| Compound | Space group | Case | Method | Remark | Result |
|---|---|---|---|---|---|
| β-Si3N4(0001) with 6.0 NH2 and 6.0 NH per nm² | - | band of the symmetric N-H stretch of hydrogen-bonded NH2 bonded to Hf and Si (one mode per cell) at the reacting site before the step N-HfCl3* + N2H4 → N-HfCl2(NHNH2)* + HCl (earlier: HfCl4 binds at N-H and loses Cl as HCl), 1.5 nm² cell | r²SCAN+rVV10 | such values missed their lab check in r2SCAN+rVV10 | harmonic frequency 3379 cm⁻¹; harmonic frequency with H replaced by D 2446 cm⁻¹ |
| clean Rh(111) surface | - | band of the antisymmetric deformation of CH3 bonded to C (the higher in wavenumber of 2 such; one mode per cell) at the reacting site before the step Et* + H* → C2H6 (earlier: C2H6 dissociates at a bond to H), simulation cell of 1.0 nm² | DFT-PBEsol | not checked against measurements | IR intensity per cell with the field normal to the surface 0.1 km/mol |
| bare Co(0001) surface | - | ordered monolayer of the phosphonic acid C6H6F9O3P (R-PO(OH)2 → RPO3H* + ½ H2, R = 1H,1H,2H,2H-perfluorohexyl), 1-molecule cell, 3.17 molecules/nm² | BEEF-vdW on rev-vdW-DF2 geometries | this kind of calculation missed its lab check; such changes were mostly too negative | work function difference (coated minus uncoated) -0.06 eV |
| unsupported 6-cation-layer HfO2 (-111) slab cleaved from the monoclinic P21/c phase | - | 2 H2O per face per 44 Å² cell, 2 Gd_Hf and 1 O vacancy, surface-layer dopants | PBEsol on r²SCAN+rVV10 geometries | not checked against measurements; sensitive to the arrangement of H | Δ(E_vac,near − E_vac,far) on doping (faces near to and far from the dopants) -1.43 eV |
| interstitial H near the interface of nitrided SiO2 on Si0.75Ge0.25(110) strained to Si | - | site in a-SiO2 at 0.5 Å from interface no. 1, bound to 1 N in the +1 state and to 1 Si in the -1 state | TASK | one site in one model; the same calculation in HSE06 missed its lab check | trap energy E_T − E_V for the +1/-1 transition, with respect to the Si0.75Ge0.25 valence band 0.71 eV |
| the reaction Ni(CH2CHCH2)2* → Ni(CH2CHCH2)(CH2CCH2)* + H* on Si-terminated NiSi2(111) precovered with 7.8 Cl per nm² | - | 1.15 nm² cell | rev-vdW-DF2 | this method missed its lab check on clean surfaces' barriers; the surface itself rearranges; the layer rearranges into a higher form than its reference, and a lower one may exist; it binds differently on the clean surface | ΔΔE_TS (covered − clean, each vs. gas phase) 3.37 eV |
| amorphous phase of In-Ga-Zn-O with 2:1:3 cation stoichiometry | - | O atom (neighbours Zn at 1.98 Å (which has 4 O), Ga at 2.00 Å (5 O), Zn at 2.05 Å (4 O), In at 2.28 Å (6 O)), melt-quench model no. 6, without defects, 1 eV smearing, energy calibration from the experimental ZnO peak position | r²SCAN with half a core hole | not checked against measurements; a learned potential made the glass | oxygen K-edge photoabsorption cross section at peak 1 of 2 1.48 Mb; X-ray absorption cross-section σ at the 2nd of 2 O K-edge peaks 0.69 Mb |
| hafnium-doped, cation-deficient AlN, hexagonal BN-like polymorph with planarity enforced, 6.25% dopant and 2.08% compensating vacancies on cation sites | - | epitaxially strained to the (0001) plane of the wurtzite phase at +1% biaxial strain, single Al44Hf3N48 SQS | HSE06 on r²SCAN+rVV10 geometries | not checked against measurements | film energy relative to the wurtzite-type film 285.3 meV per formula unit |
| nickel monosilicide | Pnma | randomly distributed Mo_Ni substitutional defects, Ni-site fraction 24%, overall site fraction 12.0/100 | DFT-PBEsol | a cell changed shape, which a film might not allow | density 6.30 g cm⁻³; ΔV/V_0 vs. the defect-free crystal with equal site count (uncertainty ≥ 0.5 percentage points) 6.6 % |
| tantalum trialuminide | I4/mmm | D022 structure, [111] tensile loading, all other stress components relaxed to zero | RPBE | the same calculation in r2SCAN missed its lab check; in r2SCAN an instability sets in before the peak | ideal tensile strength (ITS, first local maximum in true stress) 19.4 GPa |
| the aqueous cleavage of the Si-N bond of Si(NHSiH3)F2-NHSiH3 (a cluster model of silicon nitride) by HF with HCl | - | 3 further explicit waters, etchant at 1 mol/L, its parts already together, associative path | r²SCAN-D4/SMD//B3LYP-D4 | this method missed its lab check | Gibbs free energy of TS3 (Si-O bond formation) relative to the separated reactants at 25 °C -4.7 kJ mol⁻¹; free energy ΔG of the fourth reaction intermediate referenced to infinitely separated reactants (adduct, 25 °C) -77.1 kJ mol⁻¹; Gibbs free energy change at 25 °C from the separated reactants to transition state 4 (H-transfer step) -64.7 kJ mol⁻¹; free energy of intermediate 5 (adduct) at 25 °C with respect to the separated reactants -65.7 kJ mol⁻¹; G(TS5, Si–N cleavage) − G(separated reactants) at 25 °C -21.2 kJ mol⁻¹; Gibbs free energy of the product complex relative to the separated reactants at 25 °C -72.1 kJ mol⁻¹ |
| ZrF4 in amorphous form | - | reaction Zr(C2H5)2* + 2 F* → Zr vacancy + ZrF2(C2H5)2(g) at a top Zr atom (originally bonded to 6 F), cell area 1.39 nm² | rev-vdW-DF2//r²SCAN+rVV10 | not checked against measurements; one site of one small amorphous model | desorption energy of the etching product 2.51 eV |
| entrance-channel complex of the gas-phase MoOF4 + Al(C2H5)3 → MoO(C2H5)F3 + Al(C2H5)2F exchange reaction | - | singlet spin state | ωB97X-D3(BJ) | - | Al–F distance (bond formed in the reaction) 2.11 Å; Mayer bond order of the Al–F bond formed in the reaction 0.19 |
| rhombohedral antimony tritelluride | R-3m | bismuth substituting for antimony | r²SCAN+rVV10 | - | Bader charge on Bi for defect charge state q = 0 0.75 e |
| zirconium monocarbide | Fm-3m | tantalum diffusing by the vacancy mechanism, on the Zr sublattice, in a pair with one Zr vacancy | optB86b-vdW on r²SCAN geometries | not checked against measurements | solute–vacancy binding energy (positive = attractive) 0.16 eV |
| solid Pb(C6H12NS2)2 (C6H12NS2 has SMILES CCN(C(=S)[S-])C(C)C) | - | molecular crystal, space group C2/c, 2 formula units per primitive cell | r²SCAN+rVV10//rev-vdW-DF2 | the same calculation in rev-vdW-DF2 missed its lab check on differences between like compounds | ΔH_sub(298 K) 172.1 kJ mol⁻¹ |
| rutile stannic oxide | - | rhenium substituting for tin, total magnetic moment 1 μB for q = +2 and 2 μB for q = +1 | DFT-HSE06 | - | offset ΔQ of the potential energy curve minima for charge states +2 and +1 1.42 amu^½ Å; peak atomic displacement for the +2/+1 charge-state pair 0.08 Å |
| gallium zinc oxide (amorphous, 5 Ga per 1 Zn) | - | O atom (bonded to 3 Ga; 3.21 Å from the defect) at interstitial H (charge -1; as a hydroxyl; nearest metals Ga at 2.3 Å, Ga at 2.3 Å, Zn at 3.0 Å, Ga at 3.0 Å and Ga at 3.1 Å) | DFT-r2SCAN | such values missed their lab check; a learned potential made the glass; the structure isn't a minimum in HSE06; metals trap two of the electrons | nuclear quadrupole coupling constant C_Q of ¹⁷O 5.80 MHz; electric field gradient asymmetry parameter 0.27 |
| hydroxylated (101) face of α-cristobalite SiO2 with 4.9 OH nm⁻² present as single silanols | - | band of the Si-O stretch of OH bonded to Si (mixed with the motion of the slab's own bonds; bend of OH bonded to Si; the higher in wavenumber of 2 such; 2 modes per cell) at the reacting site before the step O-MoCl4* + BEt3 → O-MoEtCl3* + BEt2Cl (earlier: MoCl5 binds at O-H and loses Cl as HCl), simulation cell of 1.6 nm² | r²SCAN+rVV10 | - | ⟨d⟩ of the stretching bonds 1.623 Å; longitudinal Cartesian force constant between the bonded atoms 27.1 eV/Å²; relative weight of the specified vibration in the band 50 % |
| indium zinc oxide (amorphous, 1 In per 2 Zn) | - | O atom (bonded to 2 In and 2 Zn; 2.58 Å from the defect) at interstitial H (charge -1; as H on metal; nearest metals Zn at 1.7 Å, Zn at 2.0 Å, In at 2.0 Å, In at 2.8 Å and Zn at 3.3 Å) | LAK on r²SCAN geometries | such values missed their lab check; a learned potential made the glass; it may ionize in a larger cell; usually not the lowest form at this charge | nuclear quadrupole coupling constant C_Q of ¹⁷O -1.65 MHz |
| thermal ALD of Ru on Ru(10-15) from Ru(Me-amd)2(CO)2, then O3 | - | doses: 10 Pa for 2 s then 100 Pa for 10 s, with 5 s purges, Me-amd: N,N'-dimethylacetamidinate | a mean-field microkinetic model on optB88-vdW//rev-vdW-DF2 (worse than guessing on published processes) | this model missed its lab check; every site acts as a step edge in the model; the precursor already loosens a ligand as it lands; the model has no sink for the precursor's carbon, so any that stays limits growth; saturation is unsure, as dense layers rebuild the surface; unlimited, CVD-like growth from an endless supply of gas, with solid C favoured | net GPC (Ru, 100 °C) 40 atoms/nm²; net GPC (Ru, 200 °C) 56 atoms/nm² |
| tungsten carbide | P-6m2 | tantalum diffusing by the vacancy mechanism, W sublattice, paired with V_W, rich limits at the elemental references or the onset of spontaneous vacancy formation, other compounds not considered | optB86b-vdW on r²SCAN geometries | the same calculation in r2SCAN missed its lab check; diffusion in real samples may be far faster | Q with thermal equilibrium vacancies (W-rich limit) 10.25 eV; Q with thermal equilibrium vacancies (C-rich limit) 9.76 eV |
| gallium zinc oxide (amorphous, 2 Ga per 1 Zn) | - | Zn atom (bonded to 4 O; 2.78 Å from the defect) at interstitial H (charge -1; as a hydroxyl; nearest metals Ga at 2.3 Å, Zn at 2.5 Å, Ga at 2.7 Å, Zn at 2.8 Å and Ga at 2.9 Å) | DFT-r2SCAN | such values missed their lab check; a learned potential made the glass; metals trap two of the electrons | electric quadrupole interaction constant C_Q(⁶⁷Zn) 30.7 MHz; electric field gradient asymmetry parameter 0.64 |
| layered hexagonal (held flat) AlN with Mg on 12.5% of the cation sites and Zr on 12.5% of the cation sites, with the dopants filling adjacent basal planes in turn | - | stress-free, Al36Mg6Zr6N48 cell | DFT (LDA) | not checked against measurements | relative energy (wurtzite phase = 0) 130.3 meV per formula unit |
| elemental silver | Fm-3m | carbon–vacancy defect pair (C_i–V_Ag) | DFT-r2SCAN | not checked against measurements | formation energy relative to the most stable C site 0.82 eV |
| GaN in the P63mc structure containing 6.1×10²⁰ arsenic impurities per cubic centimeter on 1.39% of the nitrogen lattice positions | - | periodically doped with neutral impurities, r2SCAN cell parameters from before doping, excluding SOC | LAK on r²SCAN geometries | not checked against measurements | computed undoped host band gap 2.699 eV |
| gallium(III) nitride | - | gold substituting for gallium, charge +1, spin 3/2, about C3v symmetry, nucleus: Ga with 4 N at 1.94 to 1.96 Å, 3.23 Å from the atom with the most spin, mean of 3 alike | r²SCAN on HSE06 geometries | the isotropic part lacks core polarization; in a test radical the isotropic part was over 25% off the all-electron value | Fermi contact term for ⁶⁹Ga -17.5 MHz; axial hyperfine coupling constant b of ⁶⁹Ga (with A∥ = a + 2b) 0.88 MHz |
| ordinary bond between two Si atoms near the SiO2/Si(001) boundary in model 3 | - | 1.6 Å into the Si from interface 1, total charge 0, reaction: Si-Si + H2S → Si-SH + H-Si | r²SCAN + harmonic transition-state theory | one path at one site in one model; an end point may not be fully relaxed; more than one step, with one saddle converged; only H's modes are counted, with one too many at the saddle; no tunnelling; not checked against measurements | forward H/D kinetic isotope effect at 125 °C 1.4; forward H/D kinetic isotope effect at 400 °C 1.2 |
| aluminum nitride | - | beryllium–vacancy defect pair (Be_Al–V_N), charge 0, atom: N with 1 Be at 1.71 Å and 3 Al at 1.88 Å, 1.7 Å from the defect | HSE06 ΔSCF on r²SCAN geometries | such values missed their lab check | N 1s XPS chemical shift relative to the defect-free host -0.22 eV |
| HfO2/SiO2/Si(110) | - | Hf atom (bonded to 6 O at 1.96 to 2.16 Å; 5.5 Å from the defect's centre; 1.4 Å into the amorphous HfO2 from the SiO2/HfO2 interface nearest the channel's lower face) at interstitial H (charge +1; 1.5 Å into the amorphous SiO2 from the Si/SiO2 interface at the channel's lower face) in a stack | DFT-HSE06 | one small model of the interface | IAO partial charge on Hf in the ground state 1.57 e |
| a-C:H with 36 at.% H (modeled as C96H54) | - | reaction C=C + HBr → C(Br)-CH of one molecule with one C=C bond, at one 1.34 Å bond picked for a low transition state, with the attacked C bonded to 3 C, and the double bond's other C to 1 H and 2 C at angles of 119° and 126° to the bond | r²SCAN+rVV10 | this method missed its lab check on reaction energies; the glass is a bond-switching model | ΔE_rxn (vs. free molecule + empty glass, negative = favourable) -0.64 eV |
| Au | Fm-3m | interstitial B at the 1/2⟨110⟩ 60° dislocation, Burgers vector 1/2⟨110⟩, line along ⟨110⟩, glide plane (111), one defect per 8.7 Å of line | RPBE on PBEsol geometries | the same calculation in r2SCAN missed its lab check in other metals | defect–dislocation binding energy, positive for attraction 0.31 eV |